{"formula": "reduced-density amorphous InGaZnO4 (ρ = 5.53 g cm⁻³)", "case": "O atom (bonded to 1 In, 1 Ga and 2 Zn at 1.90 to 2.24 Å), defect-free, quenched sample 6", "xc": "LAK on r²SCAN geometries", "remark": "such values missed their lab check; a learned potential made the glass", "¹⁷O quadrupole coupling constant (C_Q) [MHz]": 2.62}